First-principles data

gallium aluminum phosphide Ga3AlP4 (P-43m), Rh_Ga center, ordered phase of the alloy; r2SCAN with HSE06 band edges (remark: a lower state may be missing; such peaks were too low in GaN); peak photon energy emitted if electron capture by the +1 charge state is radiative: 1.38 eV
indium aluminum arsenide InAl3As4 (P-43m), Pb_Al center, ordered phase of the alloy; r2SCAN with HSE06 band edges (remark: such peaks were too low in GaN; this method missed its lab check on levels); vertical emission energy for radiative hole capture by the 0 state: 1.16 eV